Computed values

## PdNi2Sn4 (R-3m)
GGA-PBEsol results
elastic constant C33: 193.1 GPa
elastic constant C44: 62.52 GPa
Poisson's ratio (Hill average): 0.310
longitudinal speed of sound in a polycrystal: 4.501 km/s
transverse speed of sound in a polycrystal: 2.361 km/s
elastic Debye temperature: 295.7 K